| Formula | Symmetry | System | Theory | Distance from the As atom to its nearest neighbour, Mg (charge +1) [Å] | Displacement of the As atom from the lattice site (charge +1) [Å] |
|---|---|---|---|---|---|
| Mg3CdTe4 | P-43m, cubic | As_Te, an ordered alloy | HSE06 | 2.56 | 0.89 |